Q: What does HSE06-D3(BJ)//r2SCAN+rVV10 give for the reaction Hf* + Hacac(g) → Hf(acac)* + H* (on O) at a top Hf atom (originally bonded to 6 O) on bare m-HfO2(-111) surface (1.31 nm^2 surface supercell) (remark: not checked against measurements)?
A: The reaction energy of ligand uptake is -2.82 eV.